- orthorhombic Ir2Sc7Se2 (Imm2): DFT (r2SCAN) average QTAIM charge of Sc 1.40 e, average QTAIM charge of Ir -3.27 e, average QTAIM charge of Se -1.63 e
- IrAgGa4 (Cmmm): DFT (r2SCAN) average QTAIM charge of Ir -1.14 e, average QTAIM charge of Ag -0.33 e, average QTAIM charge of Ga 0.37 e